V2In2O7 in C2, No. 5
functional: r2SCAN+U
atomic volume: 16.0 A^3/atom

Fe9Mn4Mg3As8 in P4mm, No. 99
functional: r2SCAN
atomic volume: 15.2 A^3/atom